First-principles data

With r²SCAN+rVV10, we obtain for TlDyPo2 in No. 166 an in-plane (ab) hole effective mass of 0.23 m_e and a m*h,∥c of 0.12 m_e. With r²SCAN, we obtain for Al2HfSc4 in No. 166 a plasma frequency ωp of 1.96 eV, a Fermi-surface rms average of vF of 1.85 ×10⁵ m/s, a ρ0λ product of 25.9 ×10⁻¹⁶ Ω m², a lowest plasma frequency ωp of 1.60 eV, a maximum plasma energy ħω_p of 2.12 eV and a resistivity scaling figure of merit ρλ for the best axis of 21.6 ×10⁻¹⁶ Ω m². Calculations on K6AlSb3 in P21/m with r²SCAN+rVV10 yield an Al–Sb nearest-neighbor distance of 2.59 Å, a shortest K–K distance of 3.42 Å and a K–Sb nearest-neighbor distance of 3.48 Å. Calculations on MgK2GeSe4 in No. 121 with r²SCAN+rVV10 yield an elastic modulus c11 of 48.2 GPa, an elastic modulus c12 of 13.8 GPa, an elastic modulus c13 of 11.9 GPa, an elastic modulus c33 of 80.5 GPa, an elastic modulus c44 of 14.1 GPa and an elastic modulus c66 of 12.6 GPa. With r²SCAN+U, we obtain for CrAl7Bi4O18 in No. 3 an elastic modulus c46 of 1.5 GPa. With r²SCAN, we obtain for Cs2Cr2UO9(NO3)2 in P-1 an average QTAIM charge of Cs of 0.94 e, an average QTAIM charge of Cr of 2.18 e, an average QTAIM charge of U of 3.07 e, an average QTAIM charge of N of 0.90 e and an average QTAIM charge of O of -0.74 e. Calculations on epsilon-Al8Fe5 with r²SCAN yield a 3d-projected electron count per Fe site in the occupied bands of 6.9, an occupied Fe 3d band center relative to the Fermi level of -2.61 eV, a 3p-projected electron count per Al site in the occupied bands of 2.4 and an occupied Al 3p band center relative to the Fermi level of -4.43 eV. Calculations on IrRb2Te3O12 in No. 12 with r²SCAN yield an Ir spin moment magnitude (with SOC) of 0.43 Bohr magnetons and a total spin magnetic moment with spin-orbit coupling of 0.95 μB per formula unit. Calculations on Mg2CaN2 in No. 164 with r²SCAN yield an average QTAIM charge of Ca of 1.43 e, an average QTAIM charge of Mg of 1.64 e and an average QTAIM charge of N of -2.36 e. With r²SCAN+rVV10, we obtain for Tl3K2RbI6 in No. 12 an average QTAIM charge of Rb of 0.81 e, an average QTAIM charge of K of 0.83 e, an average QTAIM charge of Tl of 0.60 e and an average QTAIM charge of I of -0.71 e. With r²SCAN, we obtain for Ga3Au8Ba3 in No. 12 an Au–Ga nearest-neighbor distance of 2.53 Å and a Ba–Au nearest-neighbor distance of 3.18 Å. With r²SCAN, we obtain for Sc4Ag3In2 in C2/m a Sc 3d PDOS at EF (states/eV/Sc atom) of 0.95, an Ag 4d PDOS at EF (states/eV/Ag atom) of 0.052, an In 5s PDOS at EF (states/eV/In atom) of 0.015 and an In 5p PDOS at EF (states/eV/In atom) of 0.26. With r²SCAN, we obtain for GaZnPt2Ca in No. 119 a DOS at EF with SOC of 0.36 per eV per atom. With r²SCAN, we obtain for YZr3 in Cmcm (remark: metallic, and in good metals electrons carry most of the heat) a K/G of 1.82, a compressional wave velocity of 4.76 km/s, a transverse acoustic velocity of 2.68 km/s, an average acoustic velocity of 2.98 km/s, a Debye temperature of 303 K and a minimum lattice thermal conductivity κ_min of 0.65 W/m·K. Calculations on Pd4WV in No. 123 with r²SCAN yield an elastic modulus c11 of 362 GPa, an elastic modulus c12 of 86.8 GPa, an elastic modulus c13 of 147 GPa, an elastic modulus c33 of 294 GPa, an elastic modulus c44 of 102 GPa and an elastic modulus c66 of 40.4 GPa. Calculations on Zn2Ag2Mg in No. 127 with r²SCAN yield an average QTAIM charge of Mg of 1.46 e, an average QTAIM charge of Ag of -0.74 e and an average QTAIM charge of Zn of 0.01 e.